According to SevenNet-0 (machine-learned potential), BaSrCu3O5 (Amm2, orthorhombic) has a highest zone-center phonon frequency of the computed cell of 542.4 1/cm and an enthalpy of mixing ΔH_mix from the Cmmm end members Sr2Cu3O5 and Ba2Cu3O5 of 13.18 meV/atom.
According to r²SCAN, Sb_Ge (4-fold site) in BaIrGe3 (I4mm, tetragonal) (1 in every 15 substituted) has an a of 4.584 Å, a c-axis length of 10.30 Å, an average bond length at the dopant site (4 nearest neighbors) of 2.750 Å and a relative change in volume per atom of 1.640 %.
According to HSE12s, a (0 0 1)-oriented VAu8 surface (I4/mmm, tetragonal) (thickness t = 8.0 Å) (remark: not the ground state) has an electron work function of 4.6 eV.
At the PBEsol level, neutral v_O in HfZrO (P3m1, trigonal) (27-atom cell, μ_i = μ_i(pure element)) shows an E_f of 5.2 eV.
At the optB88-vdW level, Pd_Rh (next to 6 Rh and 6 Ru) in Ru3RhPt (P3m1, trigonal) (x_Pd = 25%) shows a density of states N(E) averaged over approximately E_F ± 0.4 eV of 1.089 states/eV per atom.
According to HSE06, P_Se in a sheet of ZrSn2Se6 (1 in every 24 substituted) has a substitutional energy of 2.3 eV.
According to PBEsol, SnGe3 (Cmcm) has a density of states N(E) averaged over approximately E_F ± 0.2 eV of 0.046 states/eV per atom.
At the r2SCAN+SOC level, a (1 1 0)-oriented SrSb2 surface (P2_1/m, monoclinic) (thickness t = 12.7 Å) shows an electron work function of 4.2 eV.
According to r²SCAN, Mn_Bi in Au6Sn2Bi (C2/c, monoclinic) (1 in every 4 substituted) has a density of states N(E) averaged over approximately E_F ± 0.4 eV of 0.361 states/eV per atom, a spin polarization P close to the Fermi level of -1.43 %, a net magnetic moment of the simulation cell (spin only) of 4.428 μ_B and a max. atomic spin moment m_s of 4.425 μ_B.
According to r²SCAN, P_Se in Y8CuTe4Se3 (R-3m, rhombohedral) (1 in every 6 substituted) has an a of 8.374 Å, a c-axis length of 21.06 Å, an average bond length at the dopant site (6 nearest neighbors) of 2.805 Å and a relative change in volume per atom of -0.431 %.
According to vdW-DF-C09, the (100) surface of CoAg3Cu2 (C2/m) (12.3 Å film) has an electron work function of 4.4 eV.
According to vdW-DF3-opt1, a neutral As interstitial in La6P3As2Bi (P-1) (36-atom cell, from the pure elements) (remark: doubtful: it includes the strain energy of another functional's geometry) has an E_f of 1.1 eV.
According to TM, a neutral Sr vacancy in SrPO3F (P21/c) (24-atom cell) has a net magnetic moment of the simulation cell (spin only) of 2 μ_B and a max. atomic spin moment m_s of 0.374 μ_B.
At the r2SCAN-L level, a two-dimensional crystal of ordered In0.25Ga0.75Se (P2/m, monoclinic) (1-layer) (remark: doubtful) shows an ionization potential of 5.9 eV.
According to HISS, Na2ZnSiSe4 (I-4) has a calculated lowest direct bandgap of 3.686 eV.
According to PBEsol, Ir2Co5 (C2/m, monoclinic) has a ΔE_f of 0.0 eV atom⁻¹.